DFT results

DFT-r2SCAN gives NiHf3Si3 (C2/m, No. 12) a minimum Ni–Si interatomic distance of 2.25 Å, a smallest silicon–silicon separation d_min of 2.40 Å and a minimum Hf–Si interatomic distance of 2.67 Å.

DFT-r2SCAN predicts that Zn2Rh4MnTi (P4/mmm, No. 123) has a Vzz(Ti) of -0.25 ×10²¹ V/m², a ηQ(Ti) of 0.47, a modulus of the titanium nuclear quadrupole coupling e²Qq/h of 1.46 MHz, a position of the highest-frequency peak in the titanium NQR spectrum of 0.307 MHz, a Vzz(Mn) of -0.29 ×10²¹ V/m² and a ηQ(Mn) of 0.27.